the reaction MoCp(CO)2(NO)* → MoCp(CO)(NO)* + CO* on Mo(321) by optB88-vdW//rev-vdW-DF2 (remark: the same calculation in rev-vdW-DF2 missed its lab check; the barrier may be too low, as DFT didn't follow the whole path; it probably has a faster way to split) → activation barrier from the adsorbed reactant 0.49 eV, energy of the transition state relative to the gas-phase reactant -5.58 eV
the reaction CHCHCHCHC* → CHCHCHC* + CH* on Ru(0001) by r2SCAN+rVV10//rev-vdW-DF2 (remark: the same calculation in rev-vdW-DF2 missed its lab check) → activation barrier from the adsorbed reactant 1.23 eV
the reaction AlCl2* → AlCl* + Cl* on Rh(111) by RPBE//rev-vdW-DF2 → activation barrier from the adsorbed reactant 0.23 eV
bond-breaking step NH3* → NH2* + hydrogen adatom on iridium (111) with a preadsorbed NH density of 7.8 nm⁻², slab cell with a surface area of 1.03 nm² by optB88-vdW//rev-vdW-DF2 (remark: the same calculation in rev-vdW-DF2 missed its lab check on clean surfaces' barriers) → activation barrier from the adsorbed reactant 1.26 eV, reverse activation barrier from the separately adsorbed products 0.93 eV, energy of the transition state relative to the gas-phase reactant 0.61 eV, energy of the transition state less that on the clean surface, both relative to the gas 0.56 eV
*AlH(CH3)I → *AlHI + *CH3 on the Al-terminated (110) facet of Al3Ta by RPBE//rev-vdW-DF2 (remark: the saddle has no imaginary mode on a rigid slab) → activation barrier from the adsorbed reactant 0.87 eV, energy of the transition state relative to the gas-phase reactant -0.53 eV
dissociation of adsorbed AlFI into adsorbed AlI and F on the Al/Ir-terminated IrAl(110) surface by RPBE//rev-vdW-DF2 → activation barrier from the adsorbed reactant 1.01 eV
reaction AlH2(Cp)* → AlH2* + (Cp)* on Al-terminated θ-CuAl2(001) by r2SCAN+rVV10//rev-vdW-DF2 (remark: the same calculation in rev-vdW-DF2 missed its lab check) → activation barrier from the adsorbed reactant 0.36 eV, energy of the transition state relative to the gas-phase reactant -1.66 eV
the reaction Ti(CH3)2Cp2* → Ti(cyclo[CCHCHCHCH])(CH3)2(Cp)* + H* on Si-terminated C49-TiSi2(021) (axes a < c < b) by RPBE//rev-vdW-DF2 (remark: the barrier may be far too high, as the path may not begin at the reactant's lowest pose) → activation barrier from the adsorbed reactant 1.83 eV, energy of the transition state relative to the gas-phase reactant 1.83 eV
CH3CH(CH2)NC(CH3)NC(CH2)CH2(a) → CH3C(N)NC(CH2)CH2(a) + CH3CHCH2(a) on the copper (111) surface by optB88-vdW//rev-vdW-DF2 (remark: the same calculation in rev-vdW-DF2 missed its lab check) → activation barrier from the adsorbed reactant 1.27 eV
the reaction Mo(C6H6)* → Mo(cyclo[CCHCHCHCHCH])* + H* on Si-terminated tetragonal MoSi2(112) precovered with 9.7 Si per nm², 1.24 nm² cell by r2SCAN+rVV10//rev-vdW-DF2 (remark: the same calculation in rev-vdW-DF2 missed its lab check on clean surfaces' barriers; the surface itself rearranges; the layer rearranges into a lower form than its reference; the layer has a lower arrangement that the search missed; the barrier may be far too high, as the path may not begin at the reactant's lowest pose; counts from the reactant's rearranged layer; the top may be too high, as its layer is in a higher form than the reactant's; the barrier may be too low, as DFT didn't follow the whole path) → activation barrier from the adsorbed reactant 2.39 eV, reverse activation barrier from the separately adsorbed products 1.80 eV
cyclo[CH(SiCl3)CHCHCHCH]* -> (Cp)* + SiCl3* on Co/Si-terminated CoSi(100) by RPBE//rev-vdW-DF2 → activation barrier from the adsorbed reactant 1.50 eV, energy of the transition state relative to the gas-phase reactant 1.48 eV